We ran r²SCAN with HSE06 band edges on the point defect Li_Cd in CdAg2O4 (space group I41/a, #88) and found that its transition level above valence band (+1/-1) is 0.65 eV and its transition level below conduction band (+1/-1) is 1.50 eV.
When S vacancy in BaSF (space group C2/m) is calculated with DFT-HSE06, the transition level above valence band (+1/0) is 0.24 eV and the transition level below conduction band (+1/0) is 3.41 eV.